Computed values

At the LDA level, N (space group C2/c, #15) (4 GPa) shows a mean electron mass of 1.52 m_e.
According to r²SCAN, AgGaTe2 (space group I-42d) (+1% biaxial strain in the (001) plane) has a mean electron mass of 0.08 m_e.
At the PBEsol level, AgCa₂AlTe₄ (space group I4̄2m, #121) shows a mean electron mass of 0.20 m_e.
According to r2SCAN+D3(BJ), C4H12F4O2Se2Sn2 (space group P-1) (-2.4% uniaxial strain along [100]) has a mean electron mass of 1.40 m_e.
At the PBEsol level, PtS (space group P42/mmc) (+1.5% biaxial strain in the (001) plane, other dimensions held) shows a mean electron mass of 1.04 m_e.
At the HSE06 level, NaAu₃ZrTe₄ (space group P4̄2m, #111) (-1.2% isotropic strain within the (100) plane) shows a mean electron mass of 0.65 m_e.
According to r²SCAN, HgMg₇S₆Se₂ (space group P3m1, #156) has a mean electron mass of 0.31 m_e.
According to PBEsol, Sr₃TiGeO₇ (space group I4mm, #107) (using the Sr₃TiSnO₇ cell parameters) has a mean electron mass of 0.64 m_e.
At the MVS level, BaSrMgS₂I₂ (space group Cmcm, #63) shows a mean electron mass of 0.47 m_e.
According to PBEsol, Cd4Zn4Se7Te (space group Pmm2) (+4.5% shear strain between [001] and [100]) has a mean electron mass of 0.06 m_e.
According to mTASK, NaAlSe₂ (space group P3̄m1, #164) has a mean electron mass of 0.43 m_e.
At the HLE17 level, C₁₀H₂₀MgO₁₂ (space group P1̄, #2) (1 GPa) shows a mean electron mass of 2.61 m_e.